Simulation summary

Q: What does PBEsol give for the Ru<sub>Co</sub> (q = 0) defect in TaRuCoGa (F-43m) (supercell size: 32 atoms, reference: pure elements)?
A: The E<sub>f</sub> is -0.54 eV.

Q: What does PET-OMat-S+D3(BJ) (machine-learned potential) give for the Cs<sub>i</sub> (q = 0) defect in CsTiTe<sub>2</sub> (C2/c) (supercell size: 32 atoms, reference: pure elements)?
A: The E<sub>f</sub> is 0.37 eV.

Task: estimate the r2SCAN result for the V<sub>Ba</sub> (q = 0) defect in Ba<sub>2</sub>Ta<sub>5</sub>O<sub>9</sub> (P4/mmm) (supercell size: 32 atoms, reference: pure elements).
Answer: E<sub>f</sub> 3.12 eV

Q: What does PBEsol give for a neutral Co vacancy (site 2 of 5) in Co7Ni5 (Pmm2) (36-atom cell, Co-rich)?
A: The E<sub>f</sub> is 2.02 eV.

Q: What does HSE06 give for the Ga<sub>P</sub> (q = 0) defect (site 2 of 2) in GaAl<sub>6</sub>P<sub>4</sub>As<sub>3</sub> (Imm2) (supercell size: 28 atoms, reference: pure elements) (remark: doubtful: it includes the strain energy of another functional's geometry)?
A: The E<sub>f</sub> is 3.94 eV.

Task: estimate the PBEsol result for the V<sub>Pt</sub> (q = 0) defect (site 2 of 3) in Pt<sub>5</sub>Cu<sub>7</sub> (C2/m) (36-atom supercell, Pt-rich conditions).
Answer: E<sub>f</sub> 1.63 eV

Q: What does rev-vdW-DF2 give for the Pd<sub>Hf</sub> (q = 0) defect in HfPd<sub>3</sub> (Pm-3m) (32-atom supercell, Hf-rich conditions) (remark: doubtful: it includes the strain energy of another functional's geometry)?
A: The E<sub>f</sub> is 3.92 eV.

Task: estimate the PET-OMat-S (machine-learned potential) result for a neutral Si vacancy (11-fold site) in Fe2Si3 (P-3m1) (30-atom cell, Si-rich).
Answer: E<sub>f</sub> 2.55 eV